First-principles data

CrHf3N4 (P4/mmm, no. 123) / HSE / max. atomic spin moment ms: 3.203 Bohr magnetons